DFT results

Formula; Case; Functional; Remark; Result
rearranged form of amorphous Al2O3 with F; recoil ejection of AlF from the surface, kick along the outward normal to the group AlF as a whole with ligands that it shared with its neighbours, which has 4 Al-O, 1 Al-F and 1 F-Al bonds to the surface and whose Al lies 2.99 Å below the highest atom, 1.11 nm² cell at 0 K, one trajectory after a recoil of 21.05 eV; r2SCAN molecular dynamics; a learned potential made the glass; "ejection angle from the surface normal as the AlF2 clears the surface 36 °; translational kinetic energy of AlF2 parallel to the surface at the moment of escape 1.31 eV; E_kin (rot. + vib.) of the outgoing AlF2 as it escapes the surface 1.36 eV; Ek(slab) when the AlF2 gets clear of the surface 2.66 eV; maximum atomic displacement in the slab as the AlF2 clears the surface 0.88 Å"
(100)-oriented Si (2×1 reconstruction, starting termination of one H per dimer atom, subsequent HF uptake of 3.4 nm⁻²); recoil ejection of F from the surface, kick along the outward normal to the F atom, which has 1 F-Si bond to the surface and is outermost, 1.18 nm² cell at 0 K, one trajectory after a recoil of 5.929 eV; r2SCAN molecular dynamics; may be off, as the trajectory didn't conserve energy well; "ejection angle from the surface normal as the F3Si clears the surface 23 °; translational kinetic energy of F3Si parallel to the surface at the moment of escape 0.04 eV; E_kin (rot. + vib.) of the outgoing F3Si as it escapes the surface 0.92 eV; Ek(slab) when the F3Si gets clear of the surface 0.16 eV; maximum atomic displacement in the slab as the F3Si clears the surface 0.32 Å"
amorphous InGaZnO4 with 2 F substituted for each O at 3.4 per nm², from the bare surface; recoil ejection of ZnF from the surface, kick along the outward normal to the group ZnF as a whole with ligands that it shared with its neighbours, which has 2 Zn-O, 2 Zn-F and 1 F-Ga bonds to the surface and whose Zn lies 1.20 Å below the highest atom, 1.16 nm² cell at 0 K, one trajectory after a recoil of 7.585 eV; r2SCAN molecular dynamics; "may be off, as the trajectory didn't conserve energy well; a learned potential made the glass"; "ejection angle from the surface normal as the ZnF2 clears the surface 31 °; translational kinetic energy of ZnF2 parallel to the surface at the moment of escape 0.25 eV; E_kin (rot. + vib.) of the outgoing ZnF2 as it escapes the surface 0.44 eV; Ek(slab) when the ZnF2 gets clear of the surface 0.68 eV; maximum atomic displacement in the slab as the ZnF2 clears the surface 2.36 Å"
H/Cu(111) at a coverage of 13.7 atoms/nm²; recoil ejection of CuH from the surface, kick along the outward normal to the group CuH as a whole with ligands that it shared with its neighbours, which has 9 Cu-Cu, 2 Cu-H and 2 H-Cu bonds to the surface and whose Cu lies 0.79 Å below the highest atom, 0.66 nm² cell at 0 K, one trajectory after a recoil of 5.716 eV; r2SCAN molecular dynamics; -; "polar ejection angle θ as the Cu clears the surface 0 °; E∥ of Cu as it clears the surface 0.00 eV; slab KE as Cu clears the surface 0.18 eV; largest slab-atom displacement at the moment the ejected Cu comes clear 0.48 Å"